DFT results

Task: estimate the HSE result for a neutral Hf vacancy (site 6 of 6) in Hf6TiC5N2 (Cm) (42-atom cell).
Answer: density of electronic states g(E) within roughly 0.4 eV on either side of the Fermi level 0.111 states/eV per atom

Task: estimate the HSEsol result for a substitutional Cd impurity at the Mg site in Sn$_{3}$Pd$_{3}$Mg$_{2}$ (P6$_{3}$/mcm) (1 in every 8 substituted).
Answer: density of electronic states g(E) within roughly 0.4 eV on either side of the Fermi level 0.268 states/eV per atom

Q: What does r²SCAN+D3(BJ) give for TaHfTeSSe$_{2}$ (C2/m)?
A: The density of electronic states g(E) within roughly 0.4 eV on either side of the Fermi level is 0.368 states/eV per atom and the ΔH$_{mix}$ relative to HfTaS$_{2}$Se$_{2}$ (P2/m) and HfTaTe$_{2}$Se$_{2}$ (P2/m) is 9.331 meV atom⁻¹.

Task: estimate the HSE result for IrY$_{4}$Mg$_{3}$ (P4/mmm).
Answer: density of electronic states g(E) within roughly 0.4 eV on either side of the Fermi level 0.614 states/eV per atom